{"compound": "LaTiO2S", "space_group": "P4/mmm, #123", "method": "revPBE", "density of states within about 0.2 eV of the Fermi level [states/eV per atom]": 0.414}
{"compound": "GaBP2", "space_group": "Ima2, #46", "method": "PBEsol", "lowest optical phonon at the zone centre (negative if imaginary) [cm⁻¹]": 85.40}
{"compound": "ordered Sc0.75Al0.25N", "space_group": "P4/mmm, #123", "method": "PBE0", "calculated band gap [eV]": 1.8}
{"compound": "Al2InGaO6", "space_group": "R3, #146", "system": "-0.8% uniaxial strain along [11-20]", "method": "PBEsol", "mean transverse strain [%]": 0.237}
{"compound": "CrNbS4", "space_group": "Cmmm", "system": "-1.5% biaxial strain in the (001) plane", "method": "PBEsol", "net magnetic moment [μB/atom]": 0.4}
{"compound": "In2GaAlN4", "space_group": "R3m, #160", "method": "LDA", "formation energy [eV/atom]": -0.8}
{"compound": "In3Ga2Al2As7", "space_group": "R3m, #160", "system": "+1% biaxial strain in the (0001) plane", "method": "PBEsol", "energy relative to the unstrained cell [meV/atom]": 1.969, "mean in-plane stress, positive in tension [GPa]": 1.286}
{"compound": "Ta2NbVSi4", "space_group": "Pmmm, #47", "method": "PET-OMAD-S (machine-learned potential)", "formation energy [eV/atom]": -0.3}
{"compound": "monoclinic NiP2", "space_group": "C2/c, #15", "method": "r²SCAN", "remark": "without LO-TO splitting", "highest zone-center phonon frequency [cm-1]": 470}
{"compound": "HfO2", "space_group": "P42/nmc", "system": "+3% biaxial strain in the (110) plane", "method": "PBE", "strain normal to the (110) plane [%]": -1.190}
{"compound": "Co2GeSi", "space_group": "P21", "system": "-1.5% uniaxial strain along [100]", "method": "PBEsol", "energy relative to the unstrained cell [meV/atom]": 2.134, "uniaxial stress, positive in tension [GPa]": -4.117}
{"compound": "LiAlPI", "space_group": "P63mc, #186", "system": "+1% biaxial strain in the (0001) plane", "method": "PBEsol", "lattice constant a [Å]": 4.293, "lattice constant c [Å]": 13.13, "density [g/cm³]": 3.039, "mean distance to the nearest neighbour [Å]": 2.431, "shortest distance from Li to its first shell of neighbours [Å]": 2.483, "longest distance from Li to its first shell of neighbours [Å]": 2.483}